Calculated properties

Formula & System & Method & Remark & Valence band maximum below the vacuum level [eV] \\
\hline
HfSe2 & sheet & HSE06+D3(BJ)-ATM & - & 6.01 \\
SnS$_{2}$ & 2D slab & DFT (r2SCAN) & - & 7.07 \\
GeC & 2D slab, parallel-stacked bilayer, C on top of C & DFT (LDA) & - & 4.95 \\
InGaSSe & 2D slab, parallel-stacked bilayer, Se on top of S & r2SCAN+D3(BJ) & doubtful & 6.52 \\
InS & 2D slab, parallel-stacked bilayer with S in the hollow position & DFT (LDA) & - & 6.30 \\
WS2 & sheet, two layers, parallel, S over S & HSE06@PBE & - & 5.73 \\
SbBiSeTe2 & sheet, two layers, turned 180°, Te over Se & PBE+D3(BJ) & doubtful & 4.83 \\
GeSe & 2D slab, bilayer, 180° twist, Ge above a hollow site & PBE+SOC & doubtful & 5.38 \\
PtSe$_{2}$ & 2D slab, bilayer, one layer rotated by 180°, Se directly above Se & PBE+D3(BJ) & - & 5.35 \\
SnSe$_{2}$ & 2D slab, parallel-stacked bilayer, Se on top of Sn & HSE06@PBE & - & 6.43 \\
SnSSe & 2D slab, bilayer, one layer rotated by 180°, Se directly above Se & PBEsol+D3(BJ)+SOC & doubtful & 6.20 \\
PtSSe & sheet, two layers, turned 180°, Se over Se & hybrid DFT (HSE06) & doubtful & 6.38 \\
In$_{2}$SeS & 2D slab, bilayer, one layer rotated by 180°, Se directly above In & HSE06@PBE & doubtful & 6.48 \\
PtO$_{2}$ & 2D slab, two monolayers stacked with a 180° twist, oxygen above deeper-lying oxygen & rSCAN & - & 7.45 \\
InTe & 2D slab, bilayer, one layer rotated by 180°, Te directly above Te & r2SCAN+D3(BJ) & - & 5.44 \\
TiS$_{2}$ & 2D slab, bilayer, one layer rotated by 180°, S directly above Ti & vdW-DF2 & - & 6.16 \\
LuTlPI & 2D slab, parallel-stacked bilayer, Tl on top of Lu & rVV10 & doubtful & 5.47 \\
CdCl$_{2}$ & 2D slab, bilayer, one layer rotated by 180°, Cl directly above Cd & rev-vdW-DF2 & - & 8.11 \\
Bi$_{2}$SeTe$_{2}$ & 2D slab, bilayer, one layer rotated by 180°, Te directly above Te & vdW-DF-cx & - & 5.27 \\
MoTe$_{2}$ & 2D slab, bilayer, 180° twist, Te above a hollow site & HSE06@PBE & doubtful: the step to a band edge, which was taken from another method's bands, may not hold here & 4.93 \\
InGaSeTe & 2D slab, bilayer, one layer rotated by 180°, Se directly above In & r2SCAN+D3(BJ) & doubtful & 5.05 \\
InGaTe$_{2}$ & 2D slab, parallel-stacked bilayer, Te on top of Ga & vdW-DF-cx & doubtful & 4.87 \\
BiSbSe$_{3}$ & 2D slab, parallel-stacked bilayer, Se on top of Se & DFT (LDA) & - & 5.71 \\
MoS2 & sheet, two layers, parallel, S over a hollow & rev-vdW-DF2 & doubtful & 5.55 \\
WSe$_{2}$ & 2D slab, parallel-stacked bilayer, Se on top of Se & DFT (LDA) & - & 5.35 \\
GaS & 2D slab, bilayer, one layer rotated by 180°, S directly above Ga & PBE+D3(BJ) & - & 6.00 \\
ZrS$_{2}$ & 2D slab, bilayer, one layer rotated by 180°, S directly above S & DFT (r2SCAN) & - & 6.70 \\
WTe$_{2}$ & 2D slab, parallel-stacked bilayer, Te on top of Te & DFT (r2SCAN) & - & 4.79 \\
GeBiSbTe4 & sheet & rev-vdW-DF2 & doubtful & 5.37 \\
BiSbSe$_{2}$Te & 2D slab, bilayer, one layer rotated by 180°, Se directly above Sb & revPBE+D3(BJ) & - & 5.10 \\
Bi2S3 & sheet, two layers, parallel, S over Bi & revPBE+D3(BJ) & - & 6.03 \\
BN & sheet, two layers, turned 180°, N over B & rev-vdW-DF2 & - & 6.02 \\